Computed values

Calculations on a F-on-O substitution in tetragonal lead(II) titanate in No. 99 (lattice site of multiplicity 1 and Wyckoff letter b, bonded to 1 Ti, bond lengths averaging 1.76 Å) with DFT (r2SCAN) yield a unpaired electrons (charge +1) of 0.0 and a unpaired electrons (charge 0) of 1.

Calculations on a Mg-on-Al substitution in ordered Sc0.125Al0.875N in No. 8 (ordered alloy, Wyckoff position 2a, coordinated by 4 N at an average distance of 1.91 Å) with DFT (r2SCAN) yield a unpaired electrons (charge 0) of 1 and a unpaired electrons (charge -1) of 0.0.